Simulation summary

We ran r2SCAN+rVV10 on K3CaY3Sc6Ni6Bi8Se3 (space group P3m1) (face: (0 1 9)) and found that its contribution of {019} to the surface area of the equilibrium crystal shape (ECS) is 3 %.